First-principles data

## [Ge(OH)2(H2O)] species in an aqueous medium, trigonal-pyramidal geometry, singlet state
B3LYP-D4/C-PCM with no outer waters results
bond length from Ge to hydroxide: 1.859 Å
bond length from Ge to water: 2.290 Å